Crystal, Space group, Case, Theory, Remark, Isotropic ¹⁷⁷Hf hyperfine coupling a [MHz], Axial ¹⁷⁷Hf hyperfine coupling b (A∥ = a + 2b) [MHz]
m-HfO2, -, "O-site Br (Br_O), charge 0, spin 1/2, on the O site with 3 Hf at a mean 2.08 Å, about C1 symmetry, nucleus: Hf with 7 O at 2.05 to 2.24 Å, 3.47 Å from the atom with the most spin", PBEsol on HSE06 geometries, "hardly checked against measurements for such a metal; the orbital term is left out, and may be large; the isotropic part lacks core polarization", 6.38, -0.40
ZrHfO4, Pc, "Hf-site Cr (Cr_Hf), polar orthorhombic phase, Hf and Zr in alternate (001) planes, charge -1, spin 3/2, about C1 symmetry, nucleus: Hf with 7 O at 2.04 to 2.26 Å, 3.43 Å from the atom with the most spin", DD-PBE0 on HSE06 geometries, hardly checked against measurements for such a metal; the isotropic part lacks core polarization, 1.93, 0.18